DFT results

G₀W₀@r2SCAN (with r2SCAN's spin-orbit coupling added) gives ZnAlSe2 [P-3m1] a computed least direct gap by G0W0 with spin-orbit coupling of 2.47 eV and a computed excess of the least direct gap over the band gap by G0W0 with spin-orbit coupling of 0.26 eV. G₀W₀@r2SCAN (with r2SCAN's spin-orbit coupling added) gives AgInSnSe2S2 [Imma] a computed least direct gap by G0W0 with spin-orbit coupling of 1.14 eV and a computed excess of the least direct gap over the band gap by G0W0 with spin-orbit coupling of 0.08 eV. G₀W₀@r2SCAN (with r2SCAN's spin-orbit coupling added) predicts that Ca4GeI4 [C2/m] has a computed least direct gap by G0W0 with spin-orbit coupling of 1.77 eV and a computed excess of the least direct gap over the band gap by G0W0 with spin-orbit coupling of 0.08 eV. G₀W₀@r2SCAN (with r2SCAN's spin-orbit coupling added) gives the barium bismuth oxide Ba3BiO5 [C2/m] a computed least direct gap by G0W0 with spin-orbit coupling of 1.68 eV and a computed excess of the least direct gap over the band gap by G0W0 with spin-orbit coupling of 0.69 eV.